| Compound | Symmetry | System | Method | Result |
|---|---|---|---|---|
| Na3CrSiCO7 | P2_1/m | - | PBEsol | elastic Debye temperature 489.8 K |
| Sr2AgGa | P2_1/m | - | HSE06 | density of states within about 0.4 eV of the Fermi level 0.567 states/eV per atom |
| Pd5Cu4 | I4/mmm | (110) facet, film 5.7 angstroms in thickness | PBEsol+DMFT | largest lasting moment of a d shell in the paramagnet 0.044 μB; largest instantaneous moment of a d shell 0.598 μB; mass enhancement of the quasiparticles 1.042 |
| ordered Sr1.5Ca0.5Zn | - | slab cut parallel to the (110) plane, approximately 8 Å thick, with Cd on the outermost Ca sites | HSE06 | calculated band gap 0.00 eV |